Simulation summary

Compound; Space group; Case; Functional; Remark; Result
(112̄0)-oriented Ti₄C₂SbP surface; P6̄m2; thickness t = 6.3 Å; PBEsol; -; γ_surf 2.2 J/m^2
Sn4Ge6S2Te7Se; Pm; -; PBEsol; -; "mass per unit volume 6.194 g/cc; average distance from each atom to its closest neighbor 2.817 Å; lattice parameter a 7.233 Å; cell parameter along the b axis 4.167 Å; c 17.46 Å; lattice angle β of the conventional cell 97.47 deg"
Li₈ZnCdN₄; P2/m; -; LDA; doubtful: it includes the strain energy of another functional's geometry; heat of formation -0.5 eV/atom
Ca2Pt3PdZn4; P-4m2; Li substituting for Zn (site 2 of 3), 1 in 16; PBEsol; -; substitution energy 0.2 eV
(100)-oriented Sc₂NiIn₂Sn₄ surface; Cmmm; thickness t = 6.3 Å; PBEsol; -; density of electronic states g(E) within roughly 0.2 eV on either side of the Fermi level 0.777 states/eV per atom
(001)-oriented YbNiGa surface; Pnma; thickness t = 11.0 Å; SOGGA; -; density of electronic states g(E) within roughly 0.2 eV on either side of the Fermi level 0.594 states/eV per atom
ZrCo2Ni4; I4/mmm; (101) surface, 3.7 Å film; PBEsol; -; net magnetization 0.6 μB per atom
PtBr₂I₂; C2/m; S_{Br} defect, 1 in every 10 substituted; r2SCAN0; -; "total spin moment per cell 1 Bohr magnetons; largest local spin magnetic moment μ_spin 0.549 Bohr magnetons"
WMo₂Al₈; C2/m; -; MACE-MPA-0 (machine-learned potential); without LO-TO splitting; highest Γ-point phonon frequency 372 cm-1
HfNi₄; I4/m; -; r2SCAN; -; "density of electronic states g(E) within roughly 0.4 eV on either side of the Fermi level 1.091 states/eV per atom; Hill shear modulus 55.39 GPa; Young's modulus E in the Hill approximation 151.9 GPa; single-crystal elastic constant C11 271.0 GPa; single-crystal elastic constant C12 141.1 GPa; single-crystal elastic constant C13 175.0 GPa"
TaMn₃Ni₁₂; P4/mmm; -; HSE06; -; "density of electronic states g(E) within roughly 0.4 eV on either side of the Fermi level 0.252 states/eV per atom; spin polarization P close to the Fermi level -11.34 %; largest local spin magnetic moment μ_spin 4.044 Bohr magnetons"
RbCdSbBr₅Cl; P1; -; PBEsol; -; bulk modulus B0 12 GPa